Simulation summary

Calculations on an In atom (neighbours O at 2.06, 2.07, 2.17 and 2.21 Å; nearest metal In at 2.93 Å; 1.86 Å from the defect) with the most spin in its sphere at an O vacancy (charge +1; the missing O was bonded to 2 In and 1 Zn; nearest metals In at 1.9 Å, In at 1.9 Å, Zn at 2.9 Å, Zn at 3.4 Å and Ga at 3.6 Å) in amorphous InGaZnO4 with LAK on r2SCAN geometries (remark: a learned potential made the glass; this form is never the stable one in HSE06) yield a net s spin on the atom (in its PAW sphere) of 0.079 electrons, a net p spin on the atom (in its PAW sphere) of 0.086 electrons and a net d spin on the atom (in its PAW sphere) of 0.012 electrons.